DFT results

r2SCAN meta-GGA run on hexagonal GeHfRh (101̄0) surface (No. 189), 22.7-Å-thick slab finished: DOS within ~0.2 eV of EF = 0.572 states/eV per atom
r2SCAN meta-GGA run on GdHg, (110) surface slab, ~13 Å thick, outermost Gd replaced by Lu finished: DOS within ~0.2 eV of EF = 0.790 states/eV per atom, spin polarization around the Fermi energy = 21.32 %, largest local spin magnetic moment μ_spin = 7.472 Bohr magnetons